First-principles data

Ge1 S6 Si1 Sn1 in P2 by PBEsol -> formation energy per atom -0.22 eV/atom
LaNi2Sn2 in I4/mmm by MACE-MPA-0 (machine-learned potential) -> formation energy per atom -0.52 eV/atom